First-principles data

PdTe2 [P-3m1], Be substituting for Pd, 1 in 9
functional: PBEsol
energy of substitution: 1.14 eV

Ti5TaIr2 [P-4m2], Ru_{Ir} defect, 1 in 8
functional: HSE06
energy of substitution: 1.32 eV

Ni2In3 [P-3m1], Ta substituting for Ni, 1 in 12
functional: r²SCAN
remark: doubtful
energy of substitution: 2.24 eV

L12 TiAl3 [Pm-3m], Ta_{Ti} defect, 1 in 8
functional: SevenNet-0 (machine-learned potential)
energy of substitution: 0.41 eV

PtTe [R-3m], W_{Pt} defect, 1 in 14
functional: r²SCAN
remark: doubtful: it includes the strain energy of another functional's geometry
energy of substitution: 1.87 eV

Co2In3 [P-3m1], Ni_{Co} defect, 1 in 12
functional: MACE-MPA-0 (machine-learned potential)
energy of substitution: -0.57 eV

ordered Hf0.5Ti0.5As0.5P0.5 [P-3m1], Sb_{As} defect, 1 in 8
functional: r2SCAN+rVV10
energy of substitution: 1.15 eV

NbFeNiGa [I-4m2], Zn_{Fe} defect, 1 in 8
functional: PBEsol
energy of substitution: 0.83 eV

InGa3TeSe3 [P3m1], I substituting for Te, 1 in 4
functional: MACE-MPA-0+D3(BJ) (machine-learned potential)
energy of substitution: -0.33 eV

W3ReSSe7 [P1], Mo_{W} defect (next to 2 S and 4 Se), 1 in 6
functional: rVV10
remark: doubtful: the cells may differ in a second way, such as a distortion that only some of them made, so their differences needn't come from the stated change
energy of substitution: -0.49 eV

ordered ZrTiGe0.5Si0.5 [P4mm], Ga_{Si} defect, 1 in 4
functional: PBEsol
energy of substitution: 1.06 eV

alpha-V2O5, Fe_{V} defect, 1 in 8
functional: TM
remark: doubtful: it includes the strain energy of another functional's geometry
energy of substitution: 5.20 eV

L12 TiRh3, Mo_{Ti} defect, 1 in 8
functional: PBEsol
energy of substitution: 1.20 eV

Cs2UO4 [I4/mmm], Nb_{U} defect, 1 in 5
functional: r²SCAN
energy of substitution: 4.93 eV

alpha-Co [P63/mmc], Sb_{Co} defect, 1 in 36
functional: SevenNet-l3i5 (machine-learned potential)
energy of substitution: 0.47 eV

CoPtNi2Al2 [P4mm], Ru_{Co} defect, 1 in 4
functional: r2SCAN+rVV10
remark: doubtful: it includes the strain energy of another functional's geometry
energy of substitution: 0.17 eV